First-principles data

formula  functional  remark  result
tetragonal CaWO₄(001) with a monoclinic NbSe₃(001) overlayer  r²SCAN+rVV10 with HSE06 band edges  this method failed a lab check: a barrier's change between two metals on one substrate  n-type barrier height 2.46 eV; p-type barrier height 3.12 eV
Im-3m V(110) on I-43d Bi4Ge3O12(110)  r²SCAN+rVV10 with HSE06 band edges  this method failed a lab check: a barrier's change between two metals on one substrate  n-type barrier height 1.49 eV
amorphous Si0.6P0.4O2.2 on monolayer WS2  r²SCAN with hybrid band edges  a learned potential made the glass; this method failed its lab check  conduction band lineup (Si₀.₆P₀.₄O₂.₂ measured from WS₂) 2.291 eV
ErH₂ deposited on ZnO(101̄0)  r²SCAN with HSE06 band edges  this method failed its lab check; 4f levels left out  n-type barrier height -0.07 eV
Yb deposited on O-terminated diamond(110)  r²SCAN with HSE06 band edges  this method failed its lab check  n-type barrier height 2.96 eV; p-type barrier height 2.33 eV
cubic PbS(110) with a hexagonal NiAs(101̄0) overlayer  r²SCAN+rVV10 with HSE06 band edges  this method failed a lab check: a barrier's change between two metals on one substrate  n-type barrier height -0.07 eV
P213 PtAl(110) on C2/m BiSe2(100)  r²SCAN+rVV10 with HSE06 band edges  this method failed a lab check: a barrier's change between two metals on one substrate  n-type barrier height -0.06 eV; p-type barrier height 0.76 eV
Ni₂In deposited on AlGaN₂(0001)  r²SCAN with HSE06 band edges  this method failed its lab check  n-type barrier height 1.72 eV; p-type barrier height 2.47 eV
a-Sr₀.₆Sc₀.₄O₁.₂ gate dielectric on 4H-SiC  r²SCAN with hybrid band edges  a learned potential made the glass; this method failed a lab check: barrier for electrons  conduction band lineup (Sr₀.₆Sc₀.₄O₁.₂ measured from 4H-SiC) 0.384 eV
monolayer Bi₂Se₃ contacted by Ni(100)  r²SCAN+rVV10 with HSE06 band edges  the sheet didn't stay whole; this method failed a lab check: a barrier's change between two contacts, against spectra  n-type barrier height -0.691 eV
monolayer BiOCl on HfN(100)  r²SCAN+rVV10 with HSE06 band edges  the sheet didn't stay whole; this method failed a lab check: a barrier's change between two contacts, against spectra  n-type barrier height -0.924 eV
cubic PbS(100) with a tetragonal ZrSiSe(001) overlayer  r²SCAN+rVV10 with HSE06 band edges  this method failed a lab check: a barrier's change between two metals on one substrate  n-type barrier height 0.41 eV; p-type barrier height -0.11 eV